Computed values

Task: estimate the DD-PBE0 on HSE06 geometries result for a Tc-on-Ti substitution (TcTi) in rutile titania (charge 0, spin 3/2, about D2h symmetry, nucleus: Ti with 6 O at 1.93 to 2.00 Å, 2.98 Å from the atom with the most spin, mean of 2 alike) (remark: not checked against measurements).
Answer: nuclear quadrupole coupling constant C$_{Q}$ of ⁴⁷Ti -17.4 MHz